Simulation summary

Formula, Symmetry, Method, Highest polar longitudinal optical phonon frequency [1/cm]
RuBiS, P21/c, r2SCAN, 392
BiLu3O3, C2/m, r2SCAN, 583
monoclinic wolframite-type WCuO4, -, PBEsol+U, 924
V2Ni2SrO8, I41cd, r2SCAN+U and HSE06, 925
tysonite LaF3, P-3c1, r2SCAN, 452
AlPdCsF6, Pnma, r2SCAN and HSE06, 688
Bi4PbTe7, P-3m1, r2SCAN and r2SCAN+rVV10, 142
GaSr2SbO6, I4/m, r2SCAN, 754